compound & symmetry & system & method & result \\
\hline
Nb2N & P-31m & Cr on Nb's site & RPBE on r2SCAN geometries & local magnetic moment on Cr 1.90 Bohr magnetons \\
hexagonal Ti2AlN & P6_3/mmc & interstitial chromium diffusion & RPBE on r2SCAN geometries & μ(Cr) at the transition state 2.53 Bohr magnetons \\